Task: estimate the rev-vdW-DF2 result for Ir(EtCp) adsorbed on Ir(100).
Answer: shortest bond from adsorbate Ir to surface Ir 2.60 Å, longest C-C bond length within the adsorbate 1.52 Å and longest Ir-C bond length within the adsorbate 2.29 Å